Computed values

We ran SevenNet-l3i5 (machine-learned potential) on Pb4CdSeTe4 (space group I4/mmm) (remark: without LO-TO splitting) and found that its ω_max(Γ) is 162 cm-1.

When MgNiSn2O6 (space group R3) is calculated with SevenNet-l3i5 (machine-learned potential) (remark: without LO-TO splitting), the ω_max(Γ) is 591 cm-1.

We ran vdW-DF3-opt1 on BaPbBr (space group R-3m) (remark: without LO-TO splitting) and found that its ω_max(Γ) is 125 cm-1.

We ran PET-MAD-S 1.6 (machine-learned potential) on Cs4TlAs3 (space group Pmm2) (remark: without LO-TO splitting) and found that its ω_max(Γ) is 184 cm-1.

We ran PET-OMat-S (machine-learned potential) on TiNb2Cu (space group P4mm) (remark: without LO-TO splitting) and found that its ω_max(Γ) is 239 cm-1.

We ran DFT-PBEsol on La2In2Ge2O (space group I4/mmm) (remark: without LO-TO splitting) and found that its ω_max(Γ) is 283 cm-1.

We ran DFT-PBEsol on YNiAl4Ga2 (space group R-3m) (remark: without LO-TO splitting) and found that its ω_max(Γ) is 304 cm-1.

When HfTiGe (space group P-62m) is calculated with PET-MAD-S 1.6 (machine-learned potential) (remark: without LO-TO splitting), the ω_max(Γ) is 301 cm-1.

When Ag8Cd (space group I4/mmm) is calculated with DFT-PBEsol (remark: without LO-TO splitting), the ω_max(Γ) is 153 cm-1.

When Sn4Zr4CN (space group C2/m) is calculated with DFT-PBEsol (remark: without LO-TO splitting), the ω_max(Γ) is 446 cm-1.

When C14H4Cl6N4 (space group P-1) is calculated with HSE06+D3(BJ) (remark: without LO-TO splitting), the ω_max(Γ) is 3225 cm-1.

When TaNb2Si2 (space group P4/mbm) is calculated with MACE-MPA-0 (machine-learned potential) (remark: without LO-TO splitting), the ω_max(Γ) is 423 cm-1.